In-Ga-Zn oxide (amorphous, 1:2:1 metal atomic ratio), Ga atom (bonded to 4 O; 3.08 Å from the defect) at an O vacancy holding one H (charge -1; as H on metal; the missing O was bonded to 1 In and 2 Ga; nearest metals In at 1.6 Å, Ga at 1.7 Å, Ga at 2.0 Å, Zn at 3.4 Å and In at 3.8 Å); HSE06 on r2SCAN geometries (remark: such values missed their lab check; a learned potential made the glass; metals trap two of the electrons, and in HSE06 such forms are almost never as stable as charge +1); quadrupole coupling C_Q of ⁷¹Ga -19.2 MHz
HCOOH on Ir(111); optB88-vdW//rev-vdW-DF2 (remark: the same calculation in rev-vdW-DF2 missed its lab check on binding energies); harmonic free energy of adsorption at 10 Pa (200 °C) 0.47 eV; harmonic free energy of adsorption at 10 Pa (300 °C) 0.71 eV; harmonic free energy of adsorption at 10 Pa (400 °C) 0.96 eV